NbWGa in #107 was studied in r2SCAN+rVV10, where its average DOS within approximately ±0.4 eV of the Fermi level equals 0.400 states/eV per atom.

Within HISS, HfNb2 in #63 is found to have an average DOS within approximately ±0.4 eV of the Fermi level of 0.984 states/eV per atom.

Within mBEEF, MoRuSi in #187 is found to have an average DOS within approximately ±0.4 eV of the Fermi level of 0.445 states/eV per atom.

MgAu3 in Pmmn was studied in DFT (r2SCAN), where its average DOS within approximately ±0.4 eV of the Fermi level equals 0.279 states/eV per atom.

LaFeGe3 in #107 was studied in HSE12s, where its average DOS within approximately ±0.4 eV of the Fermi level equals 0.342 states/eV per atom.

ordered Zr0.5Ti0.5Te2 in #10 was studied in HSE06+D3(BJ), where its average DOS within approximately ±0.4 eV of the Fermi level equals 0.251 states/eV per atom.

Within AM05, ordered Ti0.75Hf0.25 in #194 is found to have an average DOS within approximately ±0.4 eV of the Fermi level of 1.281 states/eV per atom.

Within SCAN, Nb2SiB in #194 is found to have an average DOS within approximately ±0.4 eV of the Fermi level of 0.410 states/eV per atom.

Within DFT-PBEsol, L12 MnNi3 in Pm-3m is found to have an average DOS within approximately ±0.4 eV of the Fermi level of 1.146 states/eV per atom, a spin polarisation near the Fermi level of 18.42 %, a maximum spin magnetic moment on a single atom of 3.063 Bohr magnetons, a magnetocrystalline anisotropy energy (MAE, easy axis positive) of 0.000 meV/atom, a MCA energy density (+ easy axis, − easy plane) of 0.000 MJ/m³ and an orbital magnetic moment of the most magnetic element of 0.018 Bohr magnetons. In experiments on MnNi3 (Pm-3m), the ordered moment is 3.2 μB (for Mn, ordered alloy) and the magnetic anisotropy constant is 0.03 MJ/m³ (L1_2).

BaSrFeRuO6 in #216 (1/1 superlattice) was studied in PBEsol+U (remark: not the ground state), where its average DOS within approximately ±0.4 eV of the Fermi level equals 0.388 states/eV per atom, its spin polarisation near the Fermi level equals 35.16 % and its maximum spin magnetic moment on a single atom equals 4.003 Bohr magnetons.

SrCaMg2Cu4 in #123 (2/2 superlattice) was studied in DFT (LDA), where its average DOS within approximately ±0.4 eV of the Fermi level equals 0.426 states/eV per atom.

Within WC, Hf3Ru2Ir in #123 is found to have an average DOS within approximately ±0.4 eV of the Fermi level of 0.590 states/eV per atom.